We ran scalar-relativistic ωB97M-V on an isolated pair of neutral Ar and Ru atoms (lowest electronic state found, classical scattering by the repulsive part of the potential, by centre-of-mass energy) (remark: not checked against measurements) and found that its momentum-transfer cross section at 100 eV is 3.89 Å², its momentum-transfer cross section at 300 eV is 2.39 Å², its momentum-transfer cross section at 1000 eV is 1.27 Å² and its momentum-transfer cross section at 3000 eV is 0.620 Å².
When the isolated neutral Al–Al diatomic system (lowest-lying state found, classical elastic scattering, repulsive part of the interaction, vs. relative kinetic energy) is calculated with scalar-relativistic PBE0 (remark: not checked against measurements), the momentum-transfer cross section at 100 eV is 2.58 Å², the momentum-transfer cross section at 300 eV is 1.39 Å², the momentum-transfer cross section at 1000 eV is 0.607 Å² and the momentum-transfer cross section at 3000 eV is 0.239 Å².
We ran scalar-relativistic PBE0 on a neutral La atom interacting with a neutral Au atom in vacuum (lowest-lying state found, classical elastic scattering, repulsive part of the interaction, vs. relative kinetic energy) (remark: not checked against measurements) and found that its momentum-transfer cross section at 100 eV is 5.68 Å², its momentum-transfer cross section at 300 eV is 3.82 Å², its momentum-transfer cross section at 1000 eV is 2.28 Å² and its momentum-transfer cross section at 3000 eV is 1.29 Å².
When a neutral Ti atom interacting with a neutral Sn atom in vacuum (lowest-lying state found, classical elastic scattering, repulsive part of the interaction, vs. relative kinetic energy) is calculated with scalar-relativistic CCSD(T) (remark: not checked against measurements; less sure, as one determinant describes the pair poorly), the momentum-transfer cross section at 100 eV is 4.61 Å², the momentum-transfer cross section at 300 eV is 2.76 Å², the momentum-transfer cross section at 1000 eV is 1.43 Å² and the momentum-transfer cross section at 3000 eV is 0.735 Å².